First-principles data

[r²SCAN+rVV10] La4 Se3 (space group R-3m, rhombohedral): Drude plasma energy ħΩ_p = 2.41 eV, root-mean-square Fermi velocity = 3.80 ×10⁵ m/s, ρ_0 × λ = 36.1 ×10⁻¹⁶ Ω m², minimum plasma frequency = 1.09 eV, maximum Drude plasma frequency = 2.85 eV, ρλ along the most favorable axis = 26.7 ×10⁻¹⁶ Ω m²